DFT results

Crystal, Space group, Method, Result
monoclinic C₄H₁₂N₂O₉SU, #12, r2SCAN+rVV10, U 5f electron count per atom (filled states) 2.6; U 5f-band center vs. VBM (occupied states) -1.52 eV; C 2p electron count per atom (filled states) 3.1; C 2p-band center vs. VBM (occupied states) -3.81 eV; O 2p electron count per atom (filled states) 4.6; O 2p-band center vs. VBM (occupied states) -2.62 eV
Rh2Al8Ge, C2/m, r2SCAN, Ge 4p electron count per atom (filled states) 2.8; occupied Ge 4p band centre relative to EF -4.20 eV
Ba2Cu2PaSe5, C2/m, r2SCAN+rVV10, Ba 5p electron count per atom (filled states) 6.0; Ba 5p-band center vs. VBM (occupied states) -13.66 eV; Cu 3d electron count per atom (filled states) 9.7; Cu 3d-band center vs. VBM (occupied states) -2.55 eV; Pa 6d electron count per atom (filled states) 2.6; Pa 5f electron count per atom (filled states) 1.9
rhombohedral Sr₄Ti₃Nb₂O₁₅, #166, r2SCAN, Ti 3d electron count per atom (filled states) 2.0; Ti 3d-band center vs. VBM (occupied states) -3.31 eV; Nb 4d electron count per atom (filled states) 2.5; Nb 4d-band center vs. VBM (occupied states) -3.99 eV; O 2p electron count per atom (filled states) 5.0; O 2p-band center vs. VBM (occupied states) -2.33 eV
orthorhombic La₂PtAuGe₄, #38, r2SCAN, La 5d electron count per atom (filled states) 2.1; occupied La 5d band centre relative to EF -2.69 eV; La 4f electron count per atom (filled states) 0.2; occupied La 4f band centre relative to EF -1.83 eV; Pt 5d electron count per atom (filled states) 8.9; occupied Pt 5d band centre relative to EF -4.18 eV
triclinic C₂₀H₂₀N₂O₈Zn, #2, r2SCAN+rVV10, N 2p electron count per atom (filled states) 3.4; N 2p-band center vs. VBM (occupied states) -4.88 eV; H 1s electron count per atom (filled states) 0.6; H 1s-band center vs. VBM (occupied states) -6.46 eV; Zn 3d electron count per atom (filled states) 10; Zn 3d-band center vs. VBM (occupied states) -4.67 eV
monoclinic RbK₂TlCl₄, #10, r2SCAN+rVV10, Rb 4p electron count per atom (filled states) 6.0; Rb 4p-band center vs. VBM (occupied states) -8.98 eV; K 3p electron count per atom (filled states) 6.0; K 3p-band center vs. VBM (occupied states) -11.65 eV; Tl 6s electron count per atom (filled states) 1.9; Tl 6s-band center vs. VBM (occupied states) -2.93 eV
orthorhombic Ca₂NiPdZn, #44, r2SCAN, Ni 3d electron count per atom (filled states) 9.1; occupied Ni 3d band centre relative to EF -1.40 eV; Pd 4d electron count per atom (filled states) 9.6; occupied Pd 4d band centre relative to EF -3.19 eV; Zn 3d electron count per atom (filled states) 10; occupied Zn 3d band centre relative to EF -7.27 eV
TlPdF6, P-1, r2SCAN, F 2p electron count per atom (filled states) 5.6; F 2p-band center vs. VBM (occupied states) -3.62 eV
monoclinic La₂PdCu₂, #12, r2SCAN, Cu 3d electron count per atom (filled states) 9.7; occupied Cu 3d band centre relative to EF -3.09 eV
rhombohedral Ga₇Se₁₀, #155, r2SCAN+rVV10, Ga 4s electron count per atom (filled states) 1.0; Ga 4s-band center vs. VBM (occupied states) -7.08 eV; Ga 4p electron count per atom (filled states) 1.7; Se 4p electron count per atom (filled states) 4.4; Se 4p-band center vs. VBM (occupied states) -2.70 eV
Fr2TlLuF6, Fm-3m, r2SCAN, Tl 6s electron count per atom (filled states) 1.9; Tl 6s-band center vs. VBM (occupied states) -2.08 eV; Tl 6p electron count per atom (filled states) 0.5; Tl 6p-band center vs. VBM (occupied states) -3.92 eV; Lu 5d electron count per atom (filled states) 1.1; Lu 5d-band center vs. VBM (occupied states) -3.43 eV